DFT results

LDA predicts that HfZr2NbZn8 (Cm) has a density of states within about 0.4 eV of the Fermi level of 0.907 states/eV per atom.
LDA gives a substitutional Pb impurity at the Ga site (PbGa) in tetragonal ScZn<sub>2</sub>Ga (P4/mmm) (1 out of 8) a density of states within about 0.4 eV of the Fermi level of 0.526 states/eV per atom.
HSEsol predicts that trigonal V<sub>5</sub>Mo (P-3m1) has a density of states within about 0.4 eV of the Fermi level of 0.933 states/eV per atom.
optPBE-vdW gives monoclinic Au<sub>8</sub>InSn<sub>2</sub> (C2/m) a density of states within about 0.4 eV of the Fermi level of 0.338 states/eV per atom.
HSE gives a substitutional Ge impurity at the Si site (GeSi) (site 1 of 3) in tetragonal La<sub>2</sub>Pt<sub>3</sub>AgSi<sub>4</sub> (P-4m2) (dopant: Ge, 12.5%) a density of states within about 0.4 eV of the Fermi level of 0.334 states/eV per atom.
vdW-DF2 gives PdPtNi2Sn4 (P4mm) a density of states within about 0.4 eV of the Fermi level of 0.482 states/eV per atom and an energy of mixing from PdNiSn2 and PtNiSn2 in the P4mm structure of 1.882 meV/atom.
LDA gives a neutral B interstitial (B<sub>i</sub>) in tetragonal LaRhSn<sub>3</sub> (I4mm) (cell size N<sub>atoms</sub> = 25) a density of states within about 0.4 eV of the Fermi level of 0.428 states/eV per atom.
r²SCAN gives a neutral Ag-on-Rh antisite defect (AgRh) in tetragonal Ca<sub>2</sub>RhAgN (P4/mmm) (cell size N<sub>atoms</sub> = 30) a density of states within about 0.4 eV of the Fermi level of 0.368 states/eV per atom.
r2SCAN+rVV10+SOC gives Cd substituting for In (site 3 of 3) in Ba2Mg3In4Al (P-4m2) (1 in 16) a density of states within about 0.4 eV of the Fermi level of 0.424 states/eV per atom.
r2SCAN+SOC predicts that hexagonal CaPd<sub>12</sub> (P6/mmm) has a density of states within about 0.4 eV of the Fermi level of 1.292 states/eV per atom.
HSE predicts that hexagonal Zr<sub>5</sub>CdPb<sub>3</sub> (P6<sub>3</sub>/mcm) has a density of states within about 0.4 eV of the Fermi level of 0.587 states/eV per atom.
r²SCAN gives a substitutional Co impurity at the Ir site (CoIr) in tetragonal IrPt<sub>2</sub>Ni<sub>9</sub> (P4/mmm) (1 out of 4) a density of states within about 0.4 eV of the Fermi level of 1.087 states/eV per atom, a spin polarisation near the Fermi level of -64.35 %, a net spin moment of the cell of 37.53 μB and a largest spin moment on one atom of 2.033 μB.
HSE predicts that a neutral Pt-on-Al antisite (4-fold site) in Sr2Pt4GaAl3 (P-4m2) (30-atom cell) has a density of states within about 0.4 eV of the Fermi level of 0.358 states/eV per atom.
r2SCAN+SOC predicts that N substituting for C in Hf4C2SbTe (P-6m2) (1 in 8) has a density of states within about 0.4 eV of the Fermi level of 0.300 states/eV per atom.
GGA-PBEsol predicts that tetragonal Pt<sub>5</sub>Pd (P4/mmm) has a density of states within about 0.4 eV of the Fermi level of 1.574 states/eV per atom.
r2SCAN+SOC gives a neutral H interstitial in Hf4NbCN4 (R3m) (30-atom cell) a density of states within about 0.4 eV of the Fermi level of 0.288 states/eV per atom.